Crystal & Symmetry & Theory & Result \\
\hline
orthorhombic niobium tungsten titanium selenide NbW$_2$TiSe$_8$ & No. 25 & r2SCAN+rVV10 & E$_{form}$ -0.8 eV/atom \\
monoclinic silver lithium oxide AgLi$_7$O$_4$ & No. 10 & DFT-PBEsol & CBM effective mass 0.72 m0 \\